First-principles data

The (110) surface plane of blue gold (AuIn2) (film thickness 4.6 Å) was studied in DFT (LDA) (remark: doubtful), where its density of states within about 0.2 eV of the Fermi energy equals 0.547 states/eV per atom.